1. orthorhombic Ca$_{2}$BeP$_{2}$ (Cmc2$_{1}$), (130) surface: the study of adsorption in HSE06+D4 (starting from r2SCAN's structures) adsorption energy ΔE_O calculated with HSE06+D4 -0.46 eV, adsorption energy ΔE_S calculated with HSE06+D4 -1.21 eV, HSE06+D4 adsorption energy difference (O minus S) 0.743 eV
2. monoclinic Hf$_{5}$ZrN$_{6}$ (C2/m): DFT-PBEsol average volume per atom 11 Å3/atom
3. gamma-Fe$_{2}$WO$_{6}$, (010) surface: r2SCAN+U+rVV10 surface energy per unit area 1.1 J m⁻²
4. Ag2GaBS4 (I-4), neutral Ag vacancy: r2SCAN+rVV10 change in total cell magnetization due to one vacancy 0.00 μ_B
5. CdZnS2 (P-4m2): G0W0 from r2SCAN (with r2SCAN's spin-orbit coupling added) computed lowest direct energy gap at the G0W0 level including spin–orbit interaction 2.88 eV, computed difference between the direct and fundamental band gaps (G0W0+SOC) 0.00 eV
6. trigonal Re$_{3}$Se$_{7}$Br$_{7}$ (P31c): r2SCAN+rVV10 magnetic moment 0.0 Bohr magnetons per atom
7. LaAuS2 (Pbcm): DFT-r2SCAN enthalpy of formation -1.6 eV/atom
8. ScFe2SiC (Cmcm), (102) surface: PET-MAD MLIP molecular adsorption energy of H$_{2}$O (MLIP-relaxed structures) -0.91 eV